[r²SCAN+rVV10] GeAs2Te4 (space group R-3m, No. 166), As-site Sb (SbAs), 1 of 8 replaced: cell parameter a = 4.109 Å, c lattice constant = 40.64 Å, avg. dopant–NN distance (6 neighbors) = 3.029 Å, atomic volume change ΔΩ/Ω0 = 1.506 %
[r2SCAN] Mo4Co4GeSi3 (space group C2, No. 5), Si-site Al (AlSi) (site 1 of 2), 1 of 9 replaced: cell parameter a = 4.828 Å, b lattice parameter = 8.226 Å, c lattice constant = 7.442 Å, avg. dopant–NN distance (12 neighbors) = 2.555 Å, atomic volume change ΔΩ/Ω0 = 0.474 %
[PBEsol] RhCoZnSn (space group F-43m, No. 216), Co-site Mn (MnCo), with 25% manganese (remark: doubtful): cell parameter a = 6.096 Å, avg. dopant–NN distance (8 neighbors) = 2.664 Å, atomic volume change ΔΩ/Ω0 = 1.548 %
[r2SCAN] Ag7Al (space group Fm-3m, No. 225): cell parameter a = 8.163 Å
[PBEsol] K2NaInP2 (space group C2/c, No. 15), P-site C (CP), 1 of 8 replaced: cell parameter a = 9.241 Å, b lattice parameter = 14.78 Å, c lattice constant = 6.530 Å, avg. dopant–NN distance (4 neighbors) = 2.468 Å, atomic volume change ΔΩ/Ω0 = -1.941 %
[r2SCAN] Cs2MnF5 (space group P4/mmm, No. 123), Mn-site Co (CoMn), 1 of 4 replaced (remark: not the ground state): cell parameter a = 6.457 Å, c lattice constant = 4.144 Å, atomic volume change ΔΩ/Ω0 = -0.315 %
[r2SCAN] ZnV2O4 (space group I41/amd, No. 141), Zn-site Si (Si_Zn), 1 of 4 replaced (remark: not the ground state; doubtful): cell parameter a = 5.888 Å, c lattice constant = 8.369 Å, avg. dopant–NN distance (4 neighbors) = 1.657 Å, atomic volume change ΔΩ/Ω0 = -1.266 %
[r2SCAN] NaH3PNO3 (space group P63, No. 173), Na-site Ca (CaNa), 1 of 6 replaced: cell parameter a = 5.763 Å, c lattice constant = 6.196 Å, atomic volume change ΔΩ/Ω0 = 4.113 %
[HSE06] Mg2GeO4 (space group I41/amd, No. 141): cell parameter a = 5.828 Å, c lattice constant = 8.241 Å
[r2SCAN] HfCoSi (space group Pnma): cell parameter a = 6.364 Å, b lattice parameter = 3.812 Å, c lattice constant = 7.032 Å
[HSE06] BaZnTiSe4 (space group P4/nbm, No. 125): cell parameter a = 8.295 Å, c lattice constant = 6.116 Å, ρ = 4.470 g/cc, mean nearest-neighbour distance = 2.550 Å, shortest interatomic distance = 2.387 Å
[PBEsol] Ga3AlPSb3 (space group Pmm2): cell parameter a = 4.214 Å, b lattice parameter = 4.218 Å, c lattice constant = 11.85 Å
[PBEsol] Sc3In (space group Pm-3m, No. 221), In-site Zn (ZnIn), 1 of 8 replaced: cell parameter a = 4.448 Å, avg. dopant–NN distance (12 neighbors) = 3.097 Å, atomic volume change ΔΩ/Ω0 = -0.967 %
[r2SCAN] Ga3Al5PAs7 (space group Pm, No. 6): cell parameter a = 9.780 Å, b lattice parameter = 3.996 Å, c lattice constant = 9.783 Å
[r2SCAN] LiI (space group Fm-3m): cell parameter a = 5.996 Å [experiment: a = 6.031 Å (rock-salt)]
[HSE06] Ba2ZnSi2O7 (space group C2/c, No. 15), O-site S (SO) (site 4 of 4), 1 of 14 replaced: cell parameter a = 8.690 Å, b lattice parameter = 10.88 Å, c lattice constant = 8.492 Å, mean shortest interatomic distance from the doping site = 2.104 Å, atomic volume change ΔΩ/Ω0 = 5.578 %